With WC, we obtain for In$_2$B$_2$P$_3$As (R3m) (remark: doubtful: it includes the strain energy of another functional's geometry) an energy of formation of 0.16 eV per atom.

With AM05, we obtain for CaSnGe$_2$ (P4/mmm) an energy of formation of -0.33 eV per atom.